First-principles data

Within the Bethe-Salpeter equation (on r²SCAN's bands), SbOBr (C2/m) is found to have a BSE-calculated electron–hole binding energy of the lowest-lying spin-singlet exciton of 0.292 eV and an energy of the first bright exciton relative to the lowest singlet exciton of 0.000 meV. Within the Bethe-Salpeter equation (on r²SCAN's bands), CsAsS2O8 (P1) is found to have a BSE-calculated electron–hole binding energy of the lowest-lying spin-singlet exciton of 1.445 eV, an energy of the first bright exciton relative to the lowest singlet exciton of 0.000 meV, a total oscillator strength f_tot of the first bright exciton of 2.43 per nm³ and an E(S1) − E(T1) of 861.3 meV. Cs2KInCl6 (Fm-3m) was studied in the Bethe-Salpeter equation (on r²SCAN's bands), where its BSE-calculated electron–hole binding energy of the lowest-lying spin-singlet exciton equals 1.502 eV, its energy of the first bright exciton relative to the lowest singlet exciton equals 430 meV, its total oscillator strength f_tot of the first bright exciton equals 1.63 per nm³, its f_osc (first bright exciton, optimal polarization) equals 1.6 per nm³ and its E(S1) − E(T1) equals 210.3 meV. Na6H2TeS (Fm-3m) was studied in the Bethe-Salpeter equation (on r²SCAN's bands), where its BSE-calculated electron–hole binding energy of the lowest-lying spin-singlet exciton equals 0.442 eV, its energy of the first bright exciton relative to the lowest singlet exciton equals 0.000 meV, its total oscillator strength f_tot of the first bright exciton equals 8.61 per nm³, its f_osc (first bright exciton, optimal polarization) equals 8.6 per nm³ and its E(S1) − E(T1) equals 234.6 meV. SiB3N3H4 (C2) was studied in the Bethe-Salpeter equation (on r²SCAN's bands), where its BSE-calculated electron–hole binding energy of the lowest-lying spin-singlet exciton equals 1.143 eV, its energy of the first bright exciton relative to the lowest singlet exciton equals 0.000 meV, its E(first non-dark singlet) − E(S1) equals 0.000 meV, its total oscillator strength f_tot of the first bright exciton equals 6.05 per nm³, its f_osc (first bright exciton, optimal polarization) equals 18.1 per nm³ and its E(S1) − E(T1) equals 105.2 meV. Within the Bethe-Salpeter equation (on r²SCAN's bands), alpha-UO3 (P-3m1) is found to have a BSE-calculated electron–hole binding energy of the lowest-lying spin-singlet exciton of 0.281 eV, an energy of the first bright exciton relative to the lowest singlet exciton of 19 meV, a total oscillator strength f_tot of the first bright exciton of 3.24 per nm³, a f_osc (first bright exciton, optimal polarization) of 4.9 per nm³ and an E(S1) − E(T1) of 21.7 meV. Within the Bethe-Salpeter equation (on r²SCAN's bands), RbF2 (I4/mmm) is found to have a BSE-calculated electron–hole binding energy of the lowest-lying spin-singlet exciton of 3.207 eV and an E(S1) − E(T1) of 1534.8 meV. TiGeO4 (I-4) was studied in the Bethe-Salpeter equation (on r²SCAN's bands), where its BSE-calculated electron–hole binding energy of the lowest-lying spin-singlet exciton equals 2.502 eV, its E(first non-dark singlet) − E(S1) equals 0.000 meV and its E(S1) − E(T1) equals 193.2 meV. RbIn2BrCl2 (Immm) was studied in the Bethe-Salpeter equation (on r²SCAN's bands), where its BSE-calculated electron–hole binding energy of the lowest-lying spin-singlet exciton equals 0.392 eV, its energy of the first bright exciton relative to the lowest singlet exciton equals 0.000 meV, its E(first non-dark singlet) − E(S1) equals 0.000 meV, its total oscillator strength f_tot of the first bright exciton equals 0.90 per nm³ and its f_osc (first bright exciton, optimal polarization) equals 2.7 per nm³. barite-type CsClO4 (gap: G0W0) was studied in the Bethe-Salpeter equation (on r²SCAN's bands), where its BSE-calculated electron–hole binding energy of the lowest-lying spin-singlet exciton equals 2.405 eV, its E(first non-dark singlet) − E(S1) equals 493 meV and its E(S1) − E(T1) equals 606.8 meV. SiHBr (Pmmn) was studied in the Bethe-Salpeter equation (on r²SCAN's bands), where its BSE-calculated electron–hole binding energy of the lowest-lying spin-singlet exciton equals 0.987 eV, its energy of the first bright exciton relative to the lowest singlet exciton equals 2 meV, its total oscillator strength f_tot of the first bright exciton equals 2.44 per nm³, its f_osc (first bright exciton, optimal polarization) equals 7.3 per nm³ and its E(S1) − E(T1) equals 218.5 meV. KSbCl4 (P2/c) was studied in the Bethe-Salpeter equation (on r²SCAN's bands), where its BSE-calculated electron–hole binding energy of the lowest-lying spin-singlet exciton equals 1.239 eV, its energy of the first bright exciton relative to the lowest singlet exciton equals 73 meV, its total oscillator strength f_tot of the first bright exciton equals 3.79 per nm³, its f_osc (first bright exciton, optimal polarization) equals 11.4 per nm³ and its E(S1) − E(T1) equals 635.8 meV. Within the Bethe-Salpeter equation (on r²SCAN's bands), SnO (Cmcm) (gap: G0W0) is found to have a BSE-calculated electron–hole binding energy of the lowest-lying spin-singlet exciton of 0.400 eV and an E(S1) − E(T1) of 157.1 meV. Within the Bethe-Salpeter equation (on r²SCAN's bands), Ba3GeSeS4 (R3m) is found to have a BSE-calculated electron–hole binding energy of the lowest-lying spin-singlet exciton of 0.314 eV and an E(S1) − E(T1) of 140.6 meV. CaZr(BO3)2 (R-3) (gap: G0W0) was studied in the Bethe-Salpeter equation (on r²SCAN's bands), where its BSE-calculated electron–hole binding energy of the lowest-lying spin-singlet exciton equals 1.307 eV, its energy of the first bright exciton relative to the lowest singlet exciton equals 0.000 meV, its E(first non-dark singlet) − E(S1) equals 0.000 meV, its total oscillator strength f_tot of the first bright exciton equals 0.22 per nm³, its f_osc (first bright exciton, optimal polarization) equals 0.6 per nm³ and its E(S1) − E(T1) equals 224.6 meV. Within the Bethe-Salpeter equation (on r²SCAN's bands), Y2UO6 (Immm) is found to have a BSE-calculated electron–hole binding energy of the lowest-lying spin-singlet exciton of 0.690 eV and an E(S1) − E(T1) of 14.3 meV.